Computed values

Formula & Symmetry & Case & Theory & Remark & Result \\
\hline
K3Ca2SbO6 & Fddd & -1.2% uniaxial strain along [010] & GGA-PBEsol & - & V/N 14.7 A^3/atom \\
B₂CrFO₄ & P3₂, No. 145 & - & PBE+U & - & net magnetic moment μ 0.12 μ_B/atom \\
O₆Sr₂TiZr & Amm2, No. 38 & input structure: Amm2 (No. 38) & GGA-PBE & without LO-TO splitting & maximum zone-center phonon frequency (no LO-TO splitting) 738 cm-1 \\
PdFeGaAl & P4mm & - & GGA-PBEsol & - & V/N 12.7 A^3/atom \\